{"compound": "Hf2Sn3S6Se4", "space_group": "P3m1", "system": "external pressure of 3 GPa", "method": "HSE06+D3", "electron effective mass m* [m0]": 0.49}
{"compound": "BaTeP2O8", "space_group": "C2/m", "method": "PBEsol", "electron effective mass m* [m0]": 1.39}
{"compound": "Kr", "space_group": "Fm-3m", "system": "external pressure of 8 GPa", "measured": "Kr (solid, Fm-3m) at ambient pressure: electron mass 0.5 m_e (from Wannier series of methyl iodide impurity, impurity absorption spectra)", "method": "r2SCAN+D3(BJ)", "electron effective mass m* [m0]": 0.34}
{"compound": "CBr4N2S3", "space_group": "Pna21", "system": "external pressure of 3 GPa", "method": "HSE06+D3(BJ)", "electron effective mass m* [m0]": 3.18}
{"compound": "RbNbCl6 (rubidium niobium chloride)", "space_group": "C2/m", "method": "PBEsol", "remark": "doubtful: it relaxed to a cell whose proportions differ from the given one's by over 8%", "electron effective mass m* [m0]": 1.60}
{"compound": "SrHOF", "space_group": "P63mc", "method": "mBJ", "electron effective mass m* [m0]": 0.61}
{"compound": "P3Cl14Br", "space_group": "I4/m", "system": "[110] axis strained uniaxially by -3%", "method": "PBEsol", "electron effective mass m* [m0]": 0.56}
{"compound": "MgSiO3 post-perovskite", "system": "[100] axis strained uniaxially by +2.4%", "method": "r²SCAN", "electron effective mass m* [m0]": 0.38}
{"compound": "C6F8O4", "space_group": "P-1", "method": "r2SCAN+D3(BJ)", "remark": "doubtful", "electron effective mass m* [m0]": 5.17}
{"compound": "LaTaN2O", "space_group": "Fmmm", "system": "under biaxial strain of +0.75% in the (001) plane", "method": "PBEsol", "electron effective mass m* [m0]": 0.34}
{"compound": "Cs2KAg3O6 (cesium potassium silver oxide)", "space_group": "C2/m", "system": "with the lattice vectors of KRb2Ag3O6", "method": "r²SCAN", "remark": "doubtful", "electron effective mass m* [m0]": 1.01}
{"compound": "C34H16", "space_group": "P21/c", "system": "under biaxial strain of -1.5% in the (001) plane", "method": "r2SCAN+D3(BJ)", "electron effective mass m* [m0]": 1.19}
{"compound": "H4CuO2Cl2", "space_group": "Pmna", "system": "at 2.5 GPa", "method": "LDA+U", "remark": "doubtful", "electron effective mass m* [m0]": 2.12}
{"compound": "Pb2ScBiO6", "space_group": "R-3", "method": "r²SCAN", "electron effective mass m* [m0]": 0.55}
{"compound": "Mg2LaSbO6", "space_group": "R3", "method": "LAK", "electron effective mass m* [m0]": 0.47}
{"compound": "W2Mo2Se3Te5", "space_group": "Cm", "system": "external pressure of 2 GPa", "method": "rev-vdW-DF2", "remark": "doubtful", "electron effective mass m* [m0]": 0.47}
{"compound": "Sn2SiGeO8", "space_group": "I-4m2", "method": "PBEsol", "electron effective mass m* [m0]": 0.22}
{"compound": "C9H5N", "space_group": "P-1", "system": "external pressure of 1.5 GPa", "method": "PBEsol+D3", "remark": "doubtful", "electron effective mass m* [m0]": 1.76}
{"compound": "ZnAl2SnN4 (zinc aluminum tin nitride)", "space_group": "Cm", "method": "r²SCAN", "electron effective mass m* [m0]": 0.22}
{"compound": "Te4As3PS2", "space_group": "Cm", "method": "rVV10", "electron effective mass m* [m0]": 0.11}
{"compound": "GaAl4BP6", "space_group": "Cm", "method": "MS0", "electron effective mass m* [m0]": 0.39}
{"compound": "In2Ga5P7 (indium gallium phosphide)", "space_group": "R3m", "method": "r²SCAN", "electron effective mass m* [m0]": 0.19}
{"compound": "Li3GaH6 (lithium gallium hydride)", "space_group": "C2/m", "method": "vdW-DF2", "electron effective mass m* [m0]": 0.50}
{"compound": "MgCdZn2O4", "space_group": "I-42m", "method": "PBEsol", "electron effective mass m* [m0]": 0.17}
{"compound": "Sc2SeO5", "space_group": "Aem2", "method": "rVV10", "remark": "doubtful", "electron effective mass m* [m0]": 1.59}
{"compound": "Cs2Rb2Mg4Sb3As", "space_group": "I4mm", "system": "on the lattice of Cs2K2Mg4Sb3As", "method": "HSE06", "electron effective mass m* [m0]": 0.22}
{"compound": "Mn2Cl2BrI", "space_group": "R3m", "system": "+1% uniaxial strain along [0001], other dimensions held", "method": "rev-vdW-DF2", "electron effective mass m* [m0]": 2.11}
{"compound": "ZnN6 (zinc nitride)", "space_group": "C2", "system": "external pressure of 4 GPa", "method": "r²SCAN", "remark": "doubtful", "electron effective mass m* [m0]": 0.98}
{"compound": "C10H10O4S2", "space_group": "P-1", "method": "r2SCAN+D3(BJ)", "electron effective mass m* [m0]": 1.65}
{"compound": "Sn4SiS4Se6", "space_group": "P3m1", "method": "r2SCAN+D3(BJ)", "electron effective mass m* [m0]": 0.55}
{"compound": "Ba3SrNb2O9 (barium strontium niobium oxide)", "space_group": "P-3m1", "system": "[11-20] axis strained uniaxially by -1.2%", "method": "PBEsol", "remark": "doubtful: the result may have an error that comes from the set-up or the analysis", "electron effective mass m* [m0]": 0.75}
{"compound": "Sr2NCl", "space_group": "Fd-3m", "method": "PBEsol", "electron effective mass m* [m0]": 0.47}